MnPd<sub>5</sub> (Amm2, orthorhombic), neutral antisite Mn on the Pd sublattice (site 3 of 3), 36-atom simulation cell | vdW-DF-cx | DOS within ~0.4 eV of E<sub>F</sub> 1.098 states/eV per atom | spin polarization around the Fermi energy 2.53 % | M<sub>tot</sub> per cell 4.772 μ_B | largest on-site spin moment 3.798 μ_B